| Crystal | Symmetry | Theory | Result |
|---|---|---|---|
| trigonal YCuTe2 (yttrium copper telluride) | P3m1 | HSE06 | computed smallest direct gap 2.12 eV |
| Mg3Fe2H14 | P-4 | r2SCAN | volume 7.0 Å^3/atom |
| orthorhombic Cs3PO4 | Pmmn | PBE | total magnetic moment per atom 0.00 μB per atom |
| rhombohedral LuBiTe3 (lutetium bismuth telluride) | R3m | r2SCAN+D4 | volume 34.0 Å^3/atom |